We ran r2SCAN meta-GGA on interstitial Na at the perfect basal screw dislocation in ZnO (P63mc) (Burgers vector 1/3⟨11-20⟩, line along ⟨11-20⟩, core structure: shuffle set, in the middle of a six-membered ring, one defect per 12.9 Å of line) and found that its Na nearest-neighbour distance at the dislocation core (q = +1) is 2.07 angstrom, its Löwdin atomic charge of Na at the dislocation core (defect charge state +1) is 0.67 e, its distance of the lowest-energy site from the dislocation core centre, charge state +1 is 1.3 angstrom and its excess Voronoi volume, in the undecorated dislocation core, of the lowest-energy site for defect charge +1 is -0.7 %.

We ran r2SCAN meta-GGA on sodium interstitial at the 30° Shockley partial in cubic C (Fd-3m) (Burgers vector 1/6⟨112⟩, line along ⟨110⟩, glide plane (111), core structure: glide set, with its core atoms paired along the line, one defect per 10.1 Å of line) and found that its distance between sodium and its closest atom in the bulk, charge +1 is 1.73 angstrom and its Löwdin charge of Na in the bulk, charge state +1 is 0.86 e.

When interstitial Na at the threading mixed (a+c) dislocation in AlN (P63mc) (Burgers vector 1/3⟨11-23⟩, line along [0001], glide plane (1-100), lowest core structure found, one defect per 10.0 Å of line) is calculated with r2SCAN meta-GGA, the distance between sodium and its closest atom in the bulk, charge +1 is 2.10 angstrom and the Löwdin charge of Na in the bulk, charge state +1 is 0.89 e.